Calculated properties

Formula, Symmetry, System, Method, Remark, Result, measured
Ba3Sc2BiO9, P-3m1, "neutral Ba vacancy (site 2 of 2), 30-atom cell", r2SCAN, -, DOS within ~0.4 eV of EF 0.783 states/eV per atom, -
tetragonal Sc3Ba4O10, "I4/mmm, No. 139", "neutral oxygen vacancy (site 2 of 4), 34-site supercell", r2SCAN, -, average outward breathing displacement of the defect's nearest neighbours 0.211 Å; displacement d_max of the most displaced host atom 0.224 Å, -
Mg4SbAsN, Cmcm, -, vdW-DF3-opt2, -, computed energy gap 0.00 eV, -
La3Co2Ni4, C2/m, -, PET-OMat-S (machine-learned potential), -, formation energy -0.23 eV atom⁻¹, -
ScPtGa, P31m, "Ge substituting for Ga, 1 in 9", PBEsol, -, DOS within ~0.4 eV of EF 0.535 states/eV per atom, -
VCo4Ga3, -, "(100) film, about 8 Å thick ({110} on the underlying cubic axes), with Ir for the outermost Co", PBEsol, -, DOS within ~0.2 eV of EF 0.526 states/eV per atom, -
triclinic Al3GaN2As2, "P1, No. 1", -, PBEsol, -, mean atomic volume 15.6 A^3/atom, -
rhombohedral HgSnS2(11-20) slab, "R-3m, No. 166", 5.4 Å slab, HSE06, -, E_surf 0.35 J/m^2, -
rhombohedral AlLaS3, "R-3c, No. 167", -, rSCAN, -, electron effective mass m* 0.73 mₑ, -
α-P3N5, "C2/c, No. 15", "silicon incorporated on the nitrogen sublattice (site 3 of 3), on 1 of 30 sublattice sites", PBEsol, doubtful: two programs disagree under PBEsol, ΔE_sub 5.06 eV, -
trigonal In3AuCo(11-20) slab, "P3m1, No. 156", 9.0 Å slab, r2SCAN+rVV10, -, E_surf 1.10 J/m^2, -
CuAl2-type In2Ag, -, "vanadium incorporated on the indium sublattice, on 1 of 16 sublattice sites", PBEsol+DMFT, -, largest long-lived d-shell local moment in the paramagnetic state 3.435 μB; maximum short-time (τ = 0) d-shell moment 3.594 μB, -
fergusonite NbLaO4, -, "aluminum incorporated on the niobium sublattice, on 1 of 4 sublattice sites", PBEsol, -, net spin magnetic moment per cell 2 μB; largest local magnetic moment (spin contribution) 0.425 μB, -
wurtz-stannite SnCdAg2S4, -, "zinc incorporated on the silver sublattice, on 1 of 8 sublattice sites", vdW-DF2, doubtful, computed largest energy gap near the Fermi level 0.357 eV, -
monoclinic W3TaS5Se3, "Pm, No. 6", -, r2SCAN+D3(BJ)-ATM, -, DOS within ~0.4 eV of EF 0.210 states/eV per atom, -
triclinic Zr6Si2O15F, "P1, No. 1", dopant pair: middle, r2SCAN, -, d_min(F–F) 3.573 Å, -
rhombohedral ZrLa2CaO6, "R-3, No. 148", -, MACE-MPA-0 (machine-learned potential), -, polycrystalline shear modulus in the Voigt-Reuss-Hill approximation 52.29 GPa; modulus of elasticity (Hill average) 130.3 GPa; stiffness matrix element C11 202.8 GPa; stiffness matrix element C12 86.73 GPa; stiffness matrix element C13 31.49 GPa; stiffness matrix element C33 115.6 GPa, -
tetragonal BiMg8(101) slab, "I4/mmm, No. 139", 12.1 Å slab, PBEsol, -, E_surf 0.72 J/m^2, -
orthorhombic Ag3Au13, "Amm2, No. 38", "copper incorporated on the silver sublattice (next to 2 Ag and 10 Au), on 1 of 6 sublattice sites", PET-OMat-S (machine-learned potential), -, ΔE_sub 0.19 eV, -
triclinic CaCO3(001) slab, "P-1, No. 2", 12.5 Å slab, r2SCAN+rVV10, -, E_surf 0.54 J/m^2, "CaCO3 (R-3c): surface energy 0.23 J/m² (single crystal, solid-vapour)"
GdPd2Si, Pnma, "(100) surface, 11.0 Å film", HSE06, -, work function Φ 4.41 eV, -
monoclinic Zr2MnIn2Se6(010) slab, "C2/m, No. 12", 11.3 Å slab, r2SCAN, -, E_surf 0.64 J/m^2, -
Ru3CoNiAl5, P4mm, "(110) surface, 6.3 Å film", LDA, -, DOS within ~0.2 eV of EF 0.887 states/eV per atom, -
rhombohedral Al8PAs3Sb4, "R3m, No. 160", "tin incorporated on the antimony sublattice (site 1 of 4), doped with 25% tin", vdW-DF2, doubtful, net spin magnetic moment per cell 0.355 μB; largest local magnetic moment (spin contribution) 0.179 μB, -
SrMgAgAuZn, C2, -, PBEsol, -, computed energy gap 0.00 eV, -
tetragonal Sr2Pd4GeBi3, "P-4m2, No. 115", "neutral strontium vacancy, 30-site supercell", HSE12, -, DOS within ~0.4 eV of EF 0.390 states/eV per atom, -
tetragonal SnHgCs2Te4, "I-42m, No. 121", "gold incorporated on the mercury sublattice, on 1 of 4 sublattice sites", r2SCAN, -, ΔE_sub 1.10 eV, -
monoclinic SnIn3Ag10Sb2, "Pm, No. 6", "neutral silver vacancy (site 1 of 10), 32-site supercell", r2SCAN, -, average outward breathing displacement of the defect's nearest neighbours -0.050 Å; displacement d_max of the most displaced host atom 0.294 Å, -
rhombohedral Al4ZnMgO8, "R3m, No. 160", "neutral aluminum vacancy (4-fold site), 56-atom supercell, referenced to the pure elements", MS0, doubtful: it includes the strain energy of another functional's geometry, defect formation enthalpy ΔHf 9.82 eV, -
triclinic Al9NiMo2, "P1, No. 1", "neutral aluminum vacancy (site 5 of 5), 36-site supercell", HSE12s, "doubtful: the average over energy may be far from the value at the Fermi level itself, and can even change the other way", DOS within ~0.4 eV of EF 0.371 states/eV per atom, -
monoclinic Zn2AgPd8, "C2/m, No. 12", -, WC, -, DOS within ~0.4 eV of EF 0.817 states/eV per atom, -
Ti2Mn2Ir2GaSi, P-4m2, "Sn substituting for Si, 1 in 4", PBEsol, -, "lattice constant a 4.207 Å; lattice parameter c 5.945 Å; ⟨dNN⟩ (dopant site, 8-fold coordination) 2.641 Å; atomic volume change ΔΩ/Ω0 2.068 %", -